We ran PBEsol on randomly distributed Mg_Al substitutional defects in Al3 Sc1 (No. 221) (defect-to-lattice-site ratio 5.8:100, corresponding to 8% of the aluminum positions) and found that its typical Mg–Mg nearest-neighbor distance is 3.32 angstrom, its typical separation of Mg from its nearest Sc neighbour is 2.94 angstrom, its typical separation of Mg from its nearest Al neighbour is 2.89 angstrom, its typical Sc–Sc nearest-neighbor distance is 4.04 angstrom, its typical separation of Sc from its nearest Al neighbour is 2.86 angstrom and its typical Al–Al nearest-neighbor distance is 2.87 angstrom.